Simulation summary

Task: estimate the r2SCAN+rVV10 shifted to the HSE06 gap result for orthorhombic In4IBr3 [Cmmm].
Answer: calculated absorption onset energy minus bandgap 0.20 eV, direct optical absorption onset E_onset at 10 μm⁻¹ 2.62 eV, direct contribution to the absorption coefficient at 589 nm 4.9 per μm and η_max of an ideal 0.5 μm thick solar cell (direct transitions only) 26.9 %

Task: estimate the HSE06 result for IrP2 [P21/c].
Answer: calculated lowest direct bandgap 2.12 eV, calculated E_g (with SOC) 1.17 eV and calculated lowest direct bandgap including spin-orbit interaction 2.10 eV
In experiments on it, the optical gap is 1.1 eV (300 K, direct).

Task: estimate the r2SCAN result for tetragonal Y5ZnGa2 [I4/mcm].
Answer: L* (CIELAB colour) 77, color coordinate a* 5, yellowness (b*) 21 and C* value in CIELAB color space 21

Task: estimate the r2SCAN result for monoclinic CaAu2In2 [P21/m].
Answer: maximum ρλ over the transport axes 33.4 ×10⁻¹⁶ Ω m²

Task: estimate the r2SCAN+U result for monoclinic NiMn4O8 [C2/m].
Answer: effective density of states in the valence band at 300 K 9.2e+19 per cm³, energy separation to the next valence band of the same spin 0.03 eV and energy distance to the opposite-spin VBM 0.67 eV

Task: estimate the r2SCAN result for trigonal MgCd2O3 [P-3m1].
Answer: nearest-neighbour bond length d(Mg–O) 2.17 Å and nearest-neighbour bond length d(Cd–O) 2.32 Å

Q: What does r2SCAN give for rhombohedral AlCr3VS8 [R3m]?
A: The magnetization M is 0.00 Bohr magnetons per atom.

Q: What does r2SCAN give for monoclinic NaMoO2(PO4) [P21/c]?
A: The electron mass 4° off the a-axis is 5.2 m0, the effective mass of electrons along the crystallographic b axis is 19 m0 and the electron effective mass at 4° from the normal to the ab plane is 22 m0.